RPBE ΔSCF on r2SCAN+rVV10 geometries predicts that a surface Si atom (bonded to 4 Ni and Si, and to O of the adsorbate; 0.2 Å above the adsorbate-free surface's top heavy atom) beside intact adsorbed OH on clean NiSi(010) slab (Miller indices referred to the Pnma cell with b shortest) (surface coverage 0.89 nm⁻²) (remark: its lab check passed, but had no case like this; the thin slab distorts; the surface is metastable, as it has a lower form) has a Si 2p3/2 BE (vs. EF, one-point calibration to experiment) of 99.87 eV and a Si 2p3/2 BE shift from the substrate signal of 0.20 eV.

PBEsol ΔSCF on r2SCAN+rVV10 geometries predicts that a surface Si atom (bonded to 3 Si, and to Cl of the adsorbate; 1.8 Å below the adsorbate-free surface's top heavy atom) beside reacted Cl2 (split into Cl (on Si) and Cl (with no bond to the surface)) on Si(100)-(2×1) slab with one NH2 at the same end of every dimer in a row and one H at the opposite end (surface coverage 0.85 nm⁻²) (remark: other products may be lower) has a Si 2p3/2 BE (vs. E_vac of the adsorbate-free surface, one-point calibration to experiment) of 104.16 eV and a Si 2p3/2 BE shift from the substrate signal of 0.77 eV.

HSE06 ΔSCF on r2SCAN+rVV10 geometries predicts that a Si atom (in C5H13O2Si; bonded to 2 O and C, and to 2 O of the surface) of the adsorbed product of the step O-H* + Si(nPr)(OMe)3 → O-Si(nPr)(OMe)2* + MeOH on hydroxylated (-111) surface of monoclinic HfO2 with 2.3 terminal and 2.3 bridging OH groups per nm² (surface coverage 0.76 nm⁻²) (remark: its lab check passed, but had no case like this; the product may have lower forms) has a Si 2p3/2 BE (vs. E_vac of the adsorbate-free surface, one-point calibration to experiment) of 106.85 eV.

HSE06 ΔSCF on r2SCAN+rVV10 geometries predicts that a Si atom (bonded to 4 Cl, and to O of the surface) of intact adsorbed SiCl4 on bare a-InGaZnO4 surface (surface coverage 0.86 nm⁻²) (remark: its lab check passed, but had no case like this; one small patch, and a learned potential made the glass; at best metastable, as a reacted form is lower) has a Si 2p3/2 BE (vs. E_vac of the adsorbate-free surface, one-point calibration to experiment) of 109.47 eV.

r2SCAN ΔSCF on r2SCAN+rVV10 geometries gives a Si atom (bonded to F and 3 C) of gaseous fluorotrimethylsilane (SiMe3F) (isolated, in vacuum) a Si 2p3/2 core ionization energy (vacuum-level reference, calibrated using one measured peak) of 107.05 eV, a Si 2p3/2 XPS peak shift in binding energy, referenced to Si with 4 bonded H neighbours in SiH4 vapour of -0.05 eV, an initial-state contribution to the Si 2p3/2 core-level shift relative to Si bonded to 4 H in gas-phase SiH4 of 0.17 eV and a final-state relaxation contribution to the Si 2p3/2 chemical shift from silicon bonded to 4 hydrogen atoms in the free SiH4 molecule of -0.22 eV.

RPBE ΔSCF on r2SCAN+rVV10 geometries gives a Si atom (bonded to 3 H and N; one of 2 alike) of intact adsorbed trisilylamine on bare TiN(100) (coverage 0.86 per nm²) (remark: its lab check passed, but had no case like this; at best metastable, as a reacted form is lower) a Si 2p3/2 BE (vs. EF, one-point calibration to experiment) of 102.08 eV.

HSE06 ΔSCF on r2SCAN+rVV10 geometries gives a surface Si atom (bonded to 3 O, and to N of the adsorbate; 1.4 Å below the adsorbate-free surface's top heavy atom) beside reacted Mo(NMe2)4 (split into C6H18MoN3 (on O) and C2H6N (on Si)) on dried amorphous SiO2, with strained, exposed Si and 1.4 free OH per nm² (coverage 0.69 per nm²) (remark: its lab check passed, but had no case like this; one small patch, and a learned potential made the glass; the surface is metastable, as it has a lower form; other products may be lower; less sure, as electrons probably drifted into a level that the hole pulls down) a Si 2p3/2 BE (vs. E_vac of the adsorbate-free surface, one-point calibration to experiment) of 108.28 eV and a Si 2p3/2 BE shift from the substrate signal of -0.57 eV.

RPBE ΔSCF on r2SCAN+rVV10 geometries gives a Si atom (in ClSi; bonded to Cl, and to 4 W of the surface) of reacted Si2Cl6 (split into ClSi (on W), Cl2Si (on W) and 3 × Cl (on W)) on bare W(110) (coverage 0.88 per nm²) (remark: its lab check passed, but had no case like this; other products may be lower) a Si 2p3/2 BE (vs. EF, one-point calibration to experiment) of 99.57 eV.